Simulation summary

Within r²SCAN, half-Heusler LiMgBi (F-43m) is found to have a ΔHf of -0.54 eV per atom.
Within r2SCAN0, Sr23BeHf4O32 (Cm) is found to have a ΔHf of -3.15 eV per atom.
Within r²SCAN, Ho5SiS4 (I4/m) is found to have a ΔHf of -2.05 eV per atom.
AgPdO2 (P2/m) was studied in r²SCAN, where its ΔHf equals -0.44 eV per atom.